DFT results

[r²SCAN-D4//ωB97X-D3(BJ)] reactant complex of the gas-phase reaction Hf(CH3O)3Cp + cyclo[OSiH2OSiH2] → Hf(OSiH2OSiH2OCH3)(CH3O)2Cp, singlet; second reactant: a molecular model of a siloxane ring of two Si; surface modeled: silica (remark: not checked against measurements): enthalpy change from the free reactants at 298 K = -57.0 kJ/mol
[ωB97M-V//ωB97X-D3(BJ)] the reactant complex of the gas-phase ligand exchange NbI5 + AlH3 → NbHI4 + AlH2I, singlet (remark: not checked against measurements): enthalpy change from the free reactants at 298 K = -39.6 kJ/mol
[LAK on r²SCAN geometries] amorphous In-Zn oxide (In:Zn = 1:5), O atom (bonded to 3 Zn; 2.86 Å from the defect) at an O vacancy holding one H (charge +1; as H on metal; the missing O was bonded to 4 Zn; nearest metals Zn at 2.0 Å, Zn at 2.1 Å, Zn at 2.2 Å, Zn at 2.6 Å and Zn at 3.6 Å) (remark: such values missed their lab check; a learned potential made the glass; includes a lasting rearrangement of the glass): ¹⁷O quadrupolar coupling constant C_Q = 2.75 MHz
[r2SCAN] C at the coincidence interface of Cu(111) with N-terminated TiN(111), one solute atom per 0.66 nm², matched at 4:3 surface cells, rotated by 30°, TiN strained by -2.4% and -2.4% (remark: not checked against measurements; an idealized interface, with no sites tried inside the TiN): ΔEFS of an interstitial solute, bulk Cu site to Cu fracture surface (negative if bound) = -0.27 eV
[RPBE//rev-vdW-DF2] CH3 adlayer on the Co/Si-terminated CoSi(100) surface, 1.17 nm² surface supercell (remark: not checked against measurements; the surface itself rearranges): ΔE_ads per adsorbate (mean, 11.1 nm^-2, negative = exothermic) = -0.90 eV, ΔE_ads per adsorbate (mean, 11.9 nm^-2, negative = exothermic) = -0.75 eV
[PBE0-D3(BJ)//ωB97X-D3(BJ)] electron-induced loss of a singly charged hydrogen cation from gas-phase RhHCl2 leaving neutral RhCl2 and 2 free electrons (remark: not checked against measurements; a ground state's spin is unsure): reaction threshold energy from thermochemistry at 0 K = 15.90 eV
[ωB97M-V/SMD//B3LYP-D4 with 12 explicit outer waters] [VO(HO2)(O2)(H2O)2] in water, pentagonal bipyramidal, singlet, ligand bound by 3 O and 1 OH, protonated at coordinated O; ligand, in any protonation state: peroxide (remark: a species may have a lower form): total IAO charge on the outer water molecules = 0.29 e
[ωB97M-V/SMD//B3LYP-D4 with no outer waters] Si(C3H4O3)(OH)3⁻ (aq), trigonal bipyramidal, singlet, ligand bound by 1 alcohol O and 1 carboxyl O; ligand, in any protonation state: L-lactate: Wiberg bond order from Si to the ligand's alcohol O = 0.67, Wiberg bond index (WBI) for Si–O(carboxyl) = 0.37, lowest Si–OH WBI = 0.62, WBI_max(Si–OH) = 0.70
[r2SCAN] substitutional chlorine impurity (Cl_O) in amorphous In-Ga-Zn-O of composition In:Ga:Zn = 1:3:6, O site, original bond lengths 1.82 Å (Ga), 1.87 Å (Zn), 1.94 Å (Zn), Fermi energy at the CBM, relative to ½Cl2 and ½O2 (remark: a learned potential made the glass; not checked against measurements; one site in one model; the ion has left its site, so it's more like an interstitial near a neutral vacancy): E_f (q = -1) = 2.36 eV
[HSE06 ΔSCF on r²SCAN geometries] gallium zinc oxide (amorphous, 5 Ga per 1 Zn), O atom (of those within 4 Å) whose 1s level changes most at interstitial H (charge -1) (remark: not checked against measurements; a learned potential made the glass; without the cell's charged background, about 0.2 eV higher per unit of positive charge; some sites include a lasting rearrangement of the glass; most sites probably have a lower form): mean shift in O 1s core-electron binding energy (ΔCEBE) across 8 sites, measured from the oxygen average in the defect-free film = -0.62 eV, Eb(O 1s, lowest of 8 sites) − Eb(O 1s, defect-free film mean) = -1.02 eV, Eb(O 1s, highest of 8 sites) − Eb(O 1s, defect-free film mean) = -0.20 eV, average O 1s binding energy of the 3 sites bonded to 2 Ga and 1 Zn minus the average for O in the defect-free film = -0.86 eV, site-averaged O 1s CLS in 3-fold gallium coordination (5 sites, site BE minus mean O BE in the defect-free film) = -0.48 eV
[PBEsol ΔSCF on r²SCAN+rVV10 geometries] a-Si3N4 surface at coverages of 4.3 nm⁻² for NH2 and 4.3 nm⁻² for NH, surface Si atom (bonded to 3 N, and to O of the adsorbate; 2.2 Å below the adsorbate-free surface's top heavy atom) beside reacted butanal (inserted into a surface Si-N bond), adsorbate coverage of 0.86 per nm² (remark: its lab check passed, but had no case like this; one small patch, and a learned potential made the glass; the surface is metastable, as it has a lower form; other products may be lower): Si 2p3/2 BE (vs. E_vac of the adsorbate-free surface, one-point calibration to experiment) = 105.10 eV, XPS chemical shift of Si 2p3/2 from the substrate component = -0.01 eV
[rev-vdW-DF2 on r²SCAN+rVV10 geometries] amorphous silicon oxycarbide with 9% C and no H (modelled as Si42C10O64), one H2O molecule, at one cell's lowest site, centred 2.11 Å from the nearest atom of the undisturbed glass, closest contact O to Si 1.85 Å (remark: not checked against measurements; the glass is a bond-switching model; for the intact gas, which may also react with the glass): ΔE_sol (free gas → dissolved state, negative if exothermic) = -0.75 eV